La2Zn3AlGe4 in P-4m2
functional: r2SCAN
width of the hyperbolic frequency range: 0.05 eV
average interband contribution to Im(ε) in the 800–2500 nm range: 33

CsRb(NH2)2 in Pm
functional: r²SCAN+rVV10
ΔHf: -0.43 eV per atom

NaVO(PO4) in Pnma
functional: HSE06
calculated bandgap: 3.34 eV

CrRh6Ga in P4/mmm
functional: r2SCAN
avg. Bader charge (Cr): 1.05 e
avg. Bader charge (Rh): -0.28 e
avg. Bader charge (Ga): 0.66 e

Ta3GeB2 in P63/mmc
functional: r2SCAN
real part of the relative permittivity at 633 nm: 3.4
imaginary part of the relative permittivity at 633 nm: 24

Mn3Rh in I4/mmm
functional: r2SCAN
magnetization: 0.041 T
spin polarization P at the Fermi energy: 7 %

HfNiP in P63/mmc
functional: r2SCAN
maximum ρλ over the transport axes: 13.1 ×10⁻¹⁶ Ω m²

SrAg3Au8 in R3m
functional: r2SCAN
reflectance at 450 nm: 53 %
reflectance at 550 nm: 55 %
reflectance at 633 nm: 69 %
reflectance at 650 nm: 71 %

TaVW3 in Cmcm
functional: r2SCAN
ε″ (interband, 3 eV): 20
ε″ (interband, 5 eV): 21

Mg4RhPd3 in R-3m
functional: r2SCAN
N(EF): 0.23 per eV per atom

Ta2Nb5Mo4 in C2/m
functional: r2SCAN
electric field gradient Vzz at Ta: 3.95 ×10²¹ V/m²
η of the EFG at Ta: 0.75
magnitude of the Ta quadrupole coupling constant: 303 MHz
highest Ta NQR frequency: 60.9 MHz

CuAuGa in P42/mmc
functional: r2SCAN
plasma frequency ωp: 6.66 eV
r.m.s. Fermi speed: 10.5 ×10⁵ m/s
ρλ: 12.1 ×10⁻¹⁶ Ω m²
smallest intraband plasma frequency: 6.39 eV
largest principal plasma frequency: 6.79 eV
electrical resistivity times electron mean free path (ρ·λ) for transport along the best axis: 11.5 ×10⁻¹⁶ Ω m²

EuCu3Se3 in R-3
functional: r2SCAN
ΔHf: -0.80 eV per atom

Sc2HfAs2 in P4/mbm
functional: r2SCAN
unscreened free-electron (Drude) plasma energy: 2.54 eV
lowest of the three principal unscreened plasma energies: 2.28 eV
lowest plasmon energy: 18.03 eV
solar-weighted absorptance of an optically thick sample: 53 %
visible light transmittance of a 10 nm film: 28 %
width of the hyperbolic frequency range: 0.00 eV

BiSF in P63mc
functional: r2SCAN
hole effective mass mh* in the (001) plane: 1.3 m_e
c-axis hole effective mass: 0.49 m_e

ScPdPtCu in F-43m
functional: r2SCAN
ε″ (interband, 0.5 eV): 108
ε″ (interband, 0.75 eV): 71
ε″ (interband, 1 eV): 24
ε″ (interband, 1.25 eV): 13
ε″ (interband, 1.5 eV): 14
ε″ (interband, 2 eV): 15